Ca₂AlSi [Amm2, No. 38], (0 1 0) slab, 11.1 Å film; HISS; mean density of states in a window of roughly ±0.2 eV centred on EF 0.293 states/eV per atom
Ba2SrPt7B2 [C2/m], neutral B interstitial, 36-atom cell; PBEsol; mean density of states in a window of roughly ±0.4 eV centred on EF 0.288 states/eV per atom
AgCuIn₄ [Cccm, No. 66], neutral In-site vacancy (site 2 of 2), 36-atom cell; r²SCAN+SOC; mean density of states in a window of roughly ±0.4 eV centred on EF 0.339 states/eV per atom
TiIrCoGe [I4̄m2, No. 119], (1 0 0) slab, 3.8 Å film; r²SCAN+rVV10; WF 3.70 eV
BaNCOI [Pnma, No. 62], (0 0 1) slab, 5.9 Å film; PBEsol; E_surf 0.24 J m⁻²
CaMn₂Bi₂ [P2₁/m, No. 11], (0 1 0) slab, 4.0 Å film; HSE06 (remark: not the ground state); mean density of states in a window of roughly ±0.2 eV centred on EF 0.234 states/eV per atom; spin polarization near EF -57.73 %; maximum local spin moment 4.533 Bohr magnetons
Mn₄Fe₂PtNi₃ [P4mm, No. 99], (1 1 0) slab, 8.1 Å film; PBEsol (remark: doubtful); average nearest-neighbor distance ⟨dNN⟩ 2.382 Å; separation of the film's two opposite outermost atomic planes 6.643 Å; minimum nearest-neighbour distance 2.277 Å
FeSi [Pm3̄m, No. 221], In-on-Si substitution, 1 in 16; PET-MAD-S 1.6 (machine-learned potential); ΔE_sub 2.75 eV